formula, symmetry, system, theory, remark, result
B5PAs2Sb2, I-4m2, -, WC, -, electron effective mass m* 0.47 m0
ordered ZrS1.5Se0.5, Fmm2, -, rVV10, -, "density of electronic states g(E) within roughly 0.2 eV on either side of the Fermi level 0.449 states/eV per atom; arithmetic mean of the Voigt and Reuss shear moduli 27.96 GPa; Young's modulus E in the Hill approximation 76.27 GPa; Poisson's ratio (Hill) 0.364; polycrystalline longitudinal sound velocity 5.076 km s⁻¹; speed of sound (shear waves, polycrystal) 2.350 km s⁻¹"
BaLi2GeSSe3, P1, -, LAK, doubtful: it includes the strain energy of another functional's geometry, ΔEf -1.36 eV per atom
CoNi2Ga, P4/mmm, "(001) biaxial strain, ε = -3%", DFT-r2SCAN, -, unit-cell parameter a 3.501 Å; c lattice constant 3.605 Å; D_calc 9.248 g/cm3; average nearest-neighbour interatomic distance 2.475 Å; shortest Co–X distance (X in the first shell) 2.475 Å; longest Co bond length in the first coordination shell 2.512 Å